Au$_2$CaGeS$_4$ in I222, No. 23 was studied in r2SCAN+rVV10, where its main component V$_{zz}$ of the EFG tensor at Au equals -47.8 ×10²¹ V/m² and its Au quadrupolar asymmetry parameter η$_Q$ equals 0.01.

Within r2SCAN meta-GGA, Zn$_2$YCeAs$_2$O$_2$ in P4mm, No. 99 is found to have a cerium 5d band centre (filled states only, valence band top at zero) of -5.10 eV, a cerium 4f band centre (filled states only, valence band top at zero) of -0.58 eV and an yttrium 4d band centre (filled states only, valence band top at zero) of -5.15 eV.

SbI3 on GeBi2Te4 was studied in r2SCAN+rVV10 with HSE06 band edges, where its conduction band step from GeBi$_2$Te$_4$ to SbI$_3$ equals 0.761 eV.

Within r2SCAN meta-GGA, ordered Mg$_{0.8}$Cd$_{0.2}$S in P3m1, No. 156 is found to have an effective mass of the electron polaron of 0.51 m_e.

UAuCsTe$_3$ in Cmcm, No. 63 was studied in r2SCAN+rVV10, where its main component V$_{zz}$ of the EFG tensor at Au equals -5.00 ×10²¹ V/m² and its Au quadrupolar asymmetry parameter η$_Q$ equals 0.15.

PaSr$_4$N$_4$ in C2/m, No. 12 was studied in HSE06 hybrid DFT, where its calculated min. direct gap equals 1.44 eV and its calculated band gap with SOC equals 1.38 eV.

In$_2$Ba$_4$O in P$\bar{1}$, No. 2 was studied in r2SCAN meta-GGA, where its ΔE$_{hull}$ equals 29 meV per atom, its cohesive energy equals 3.39 eV per atom, its DOS at E$_F$ equals 0.27 per eV per atom, its bare Sommerfeld coefficient equals 4.48 mJ/(mol K²) and its mass per unit volume equals 4.76 g/cc.

PbSe in P6$_3$mc, No. 186 was studied in r2SCAN+rVV10, where its DOS at the Fermi level (SOC included) equals 0.009 per eV per atom.

Pt$_2$CoCr in P4/mmm, No. 123 was studied in r2SCAN + SOC, where its magnetocrystalline anisotropy energy per unit volume equals 0.27 MJ/m³ and its magnetic anisotropy energy (MAE) equals 0.047 meV per magnetic atom.

Within r2SCAN meta-GGA, Bi$_2$AuRh$_2$ in P4/mbm, No. 127 is found to have a Rh quadrupolar asymmetry parameter η$_Q$ of 0.56, a main component V$_{zz}$ of the EFG tensor at Au of 19.6 ×10²¹ V/m², an Au quadrupolar asymmetry parameter η$_Q$ of 0.00, a size of the Au NMR quadrupolar coupling C$_Q$ of 260 MHz and a highest Au NQR frequency of 130 MHz.

Within r2SCAN + SOC, negative charge carriers (e⁻) in NASICON-type CdZr$_4$P$_6$O$_{24}$ (remark: The electrons are so heavy that they may hop rather than move in bands, which the calculation assumes) is found to have a thermopower at 300 K for a doping level of 1e+21 cm⁻³ of -105 uV/K.

strontium disulfide (001) [I4/mcm]/manganese telluride (10$\bar{1}$0) [P6$_3$/mmc] was studied in r2SCAN+rVV10, where its interface dipole (ID) equals -0.56 eV.